1. Cu2GePdSe4 (I-42m), P replacing Se (P_Se), substituted fraction x = 1/16: WC (remark: doubtful: it includes the strain energy of another functional's geometry) energy of substitution 0.3 eV